DFT results

With LAK on r2SCAN geometries, we obtain for a Zn atom (bonded to 4 O at 1.93 to 2.04 Å) in amorphous phase of In-Ga-Zn-O with 2:1:2 cation stoichiometry (no defects, quench #2) (remark: such values missed their lab check; a learned potential made the glass) a ⁶⁷Zn quadrupole coupling C_Q (eQV_zz/h) of 15.3 MHz.
With r2SCAN-D4/SMD//B3LYP-D4 with no outer waters, we obtain for the aqueous conversion of [Ga(C2H3O2)2(H2O)4]⁺ (octahedral, singlet, ligand bound by 2 carboxyl O) to [Ga(C2H3O2)2(H2O)3]⁺ (octahedral, singlet, ligand bound by 3 carboxyl O) (balanced by liquid water; ligand, in any protonation state: acetate) (remark: not checked against measurements) a standard Gibbs free energy change at 25 °C of 8.9 kJ/mol.